Calculated properties

Q: What does HSE give for Si on N's site next to interstitial O in beta-Si3N4 (space group P63/m) (in its lowest form at each charge) (remark: not checked against measurements)?
A: The lowest principal value of the elastic dipole tensor for q = -3, EF = E_VBM (positive = expansive) is -3.6 eV, the intermediate principal component of the defect elastic dipole in charge state -3, Fermi energy at the valence-band maximum, positive for a defect that expands the host is 24.8 eV and the highest elastic dipole principal value for the defect with charge -3, Fermi level at the top of the valence band (expansion positive) is 28.7 eV.

Task: estimate the HSE result for an Os-on-Ga substitution in monoclinic InGaZnO4 (space group P2/m) (chemically ordered cations, lowest-energy relaxed structure in each charge state) (remark: the spin is unsure; not checked against measurements).
Answer: lowest principal value of the elastic dipole tensor for q = +1, EF = E_VBM (positive = expansive) 4.1 eV, intermediate principal component of the defect elastic dipole in charge state +1, Fermi energy at the valence-band maximum, positive for a defect that expands the host 5.5 eV and highest elastic dipole principal value for the defect with charge +1, Fermi level at the top of the valence band (expansion positive) 9.1 eV